Simulation summary

Compound	Space group	System	Theory	Remark	Surface energy [J/m2]
Cu$_2$MgSSiTe$_3$(11$\bar{2}$) surface	Cm, No. 8	-	DFT-r2SCAN	-	0.41
NaP$_2$S$_6$Sc(100) surface	Fdd2, No. 43	-	DFT-r2SCAN	perhaps lowered by a distortion	0.28
titanium tin carbide MAX phase(10$\bar{1}$0) surface	P6$_3$/mmc, No. 194	-	DFT-r2SCAN	-	1.56
CrN$_{32}$Ta$_{15}$Zn$_8$(001) surface	P1, No. 1	-	DFT-r2SCAN	-	1.47
Ba$_4$BiS$_2$(131) surface	Cmcm, No. 63	-	r2SCAN+rVV10	-	0.52
Cr$_3$NTa$_3$(110) surface	Fd$\bar{3}$m, No. 227	-	r2SCAN+rVV10	-	3.18
O$_{16}$ThTi$_7$(01$\bar{2}$) surface	P1, No. 1	-	DFT-r2SCAN	-	0.98
AsTeSe4	C2/m	(201) surface	r2SCAN+D4	perhaps lowered by a distortion	0.22
Al$_7$La$_2$Mg(100) surface	P$\bar{4}$m2, No. 115	-	r2SCAN+rVV10	-	1.12
Cu$_2$Th$_2$Tl(010) surface	Cmmm, No. 65	-	DFT-r2SCAN	-	1.09
IInS$_4$Sb$_2$(10$\bar{1}$) surface	C2/m, No. 12	-	DFT-r2SCAN	-	0.11
MoO$_2$Sc(111) surface	C2/c, No. 15	-	r2SCAN+U+rVV10	-	1.12
Ag$_2$GeS$_2$Se(100) surface	Imm2, No. 44	-	r2SCAN+rVV10	-	0.38
AsHgInSe(10$\bar{1}$1) surface	R3m, No. 160	-	r2SCAN+rVV10	-	0.59
cubic BaNbO$_3$(210) surface	-	-	DFT-r2SCAN	-	1.46
Au$_2$BiPd$_3$(10$\bar{1}$0) surface	P$\bar{3}$m1, No. 164	-	DFT-r2SCAN	perhaps lowered by a distortion	1.05